First-principles data

At the DFT-PBEsol level, the (114) surface plane of tetragonal Ho4Sb3 in I4/mmm shows a surface energy σ of 0.9 J m-2.

According to r2SCAN+rVV10, the (001) surface plane of tetragonal CdBe4Te5 in P-4m2 has a surface energy σ of 0.6 J m-2.

At the r2SCAN+U level, triclinic Al6W3O16 in P-1 shows a formation energy from the elements of -2.9 eV per atom.

According to DFT-r2SCAN, LiAgB2S4 in I-4 has a formation energy from the elements of -0.6 eV per atom.

According to r2SCAN+U, LuTaV2O6 in R3 has a rigidity modulus of 70 GPa and a Young's modulus of 185 GPa.

According to DFT-HSE06, cubic GaN in Pm-3n has a calculated direct band gap of 2.80 eV. Experimentally, GaN (2H, P63mc) has a band gap of 3.4 eV.

According to DFT-r2SCAN, the (10-1) surface plane of monoclinic Os8Al4Ge3Si6 in C2/c has a surface energy σ of 2.3 J m-2.

According to DFT-r2SCAN, the (10-1) surface plane of monoclinic SiO2 in C2 has a surface energy σ of 2.0 J m-2. Measurements on SiO2 (amorphous) find a mean surface energy of 0.259 J/m² (296 K, surface enthalpy, dried precipitated silica gel, heat of solution calorimetry).

According to DFT-r2SCAN, Cr3Si-type Mo3Pt has a hyperbolic bandwidth of 0.00 eV, a chroma C* of 2, a L* value of 87, a CIELAB a* of -1, a b* of 2 and a minimum plasma energy over polarizations of 4.78 eV.

At the r2SCAN+U level, monoclinic Cu2NiGeO4 in P2/m (temperature: 300) shows a four-phonon contribution to the total scattering rate of heat-carrying phonons at room temperature (BTE, r2SCAN+U) of 15.5 %, a mean free path at which the normalized cumulative κph reaches 0.5 at room temperature in r²SCAN+U BTE calculations of 110.9 nm and an enhancement of lattice thermal conductivity by isotopic purification at room temperature (r2SCAN+U) of 2.7 %.

At the DFT-r2SCAN level, the (10-10) surface plane of wurtzite AlSb shows a surface energy σ of 0.6 J m-2.

According to Meep, on r2SCAN, TiRuO4 in Cmmm has a wire-grid polarisation extinction ratio for 365 nm light of 19.3 dB and a wire-grid transmission for the passed polarisation at 365 nm of 69 %.

At the r2SCAN+U+rVV10 level, LiMoF4 in P21/c shows a bulk modulus K of 59 GPa.

According to DFT-r2SCAN, the (110) surface plane of willemite-II Si3N4 has an E_vac − E_VBM of 7.4 eV.

According to DFT-HSE06, monoclinic Bi2S3 in P21/m has an assured electron density-of-states effective mass (HSE06) of 0.88 mₑ and a minimum vertical separation between the two lowest conduction bands near the CBM (HSE06, up to 5 eV) of 0.30 eV.

According to DFT-r2SCAN, the (116) surface plane of tetragonal Sr2Pt7AlAs3 in I-4m2 has a work function Φ of 4.3 eV.

According to DFT-r2SCAN, monoclinic ordered Cd0.5Zn0.5P2 in Cc has an atomic volume of 22 Å³ per atom.

At the r2SCAN+rVV10 level, the (010) surface of CuPd3O4 in Cmmm shows a work function Φ of 5.6 eV.

According to DFT-r2SCAN, PdAg in P63/mmc has a calculated bandgap of 0.0 eV.

According to DFT-r2SCAN, monoclinic YAgO2 in P21/c has a bulk modulus K of 120 GPa.

According to r2SCAN+rVV10, the (10-1) surface plane of monoclinic Cs3AlBi2 in C2/m has a surface energy σ of 0.2 J m-2.

At the DFT-r2SCAN level, trigonal Be4GeTe5 in P3m1 shows a r2SCAN electronic dielectric constant of 9.24.

At the DFT-r2SCAN level, the (0001) surface plane of rhombohedral LiAu2 in R-3m shows a surface energy σ of 0.5 J m-2.

According to DFT-r2SCAN, Ca2ZrTiO6 in P21/c has a static relative permittivity of 60.